Simulation summary

With DFT (PBEsol), we obtain for orthorhombic TaNbMo₂P₄ (Amm2) (+1.5% biaxial strain in the (001) plane) an electronic density of states near the Fermi level (within about 0.2 eV) of 0.479 states/eV per atom.
Calculations on trigonal ordered CuS₀.₅Se₀.₅ (P3m1) (+1.5% uniaxial strain along [0001], other dimensions held) with DFT (PBE) yield an electronic density of states near the Fermi level (within about 0.4 eV) of 0.353 states/eV per atom, a strain energy per atom of 1.503 meV atom⁻¹ and an axial stress under uniaxial loading (tensile positive) of 1.888 GPa.
With PBE+U, we obtain for monoclinic Na₄Cr₃FeO₈ (C2) a mean atomic volume of 11 Å^3/atom.
With DFT (PBEsol), we obtain for tetragonal EuPb₃ (P4/mmm) (+3.6% shear strain between [110] and [001]) a net magnetic moment μ of 0.0 Bohr magnetons per atom.
In the lab, unstrained GaN (zincblende, F-43m) shows an electron mass of 0.15 m_e. Calculations on zinc-blende gallium nitride (+2% biaxial strain in the (110) plane) with DFT (PBE) yield an average electron effective mass of 0.14 m_e.
With DFT (PBE), we obtain for orthorhombic ordered CuBr₀.₅I₀.₅ (Pmc2₁) a compression modulus of 40 GPa.
With DFT (PBEsol), we obtain for AlB2-type TiB2 (P6/mmm) (-3% biaxial strain in the (11-20) plane, other dimensions held) (remark: without LO-TO splitting) a highest optical phonon frequency at Γ of 989 cm^-1.
Calculations on an ultrathin sheet of SnGeRhVTe₆ (+1.2% biaxial strain in its plane) with DFT (PBE) (remark: doubtful: the gap is so narrow that the bands may be crossed or inverted) yield a computed band-gap energy of 0.1 eV.
With MS2, we obtain for monoclinic SnSi₃C₂Ge₂ (Cm) an electronic density of states near the Fermi level (within about 0.2 eV) of 0.225 states/eV per atom.
Calculations on Cs2Pt3S2Se2 (Fmm2) (+3% uniaxial strain along [100]) with DFT (PBEsol) yield a mean atomic volume of 28 Å^3/atom.
With MACE-MPA-0 (machine-learned potential), we obtain for tetragonal Ca₃BiTaO₇ (I4mm) (remark: doubtful: it includes the strain energy of another functional's geometry) a ΔE_f of -2.5 eV/atom.
Calculations on orthorhombic InGa₃N₂As₂ (Amm2) with DFT (LDA) yield a ΔE_f of -0.1 eV/atom.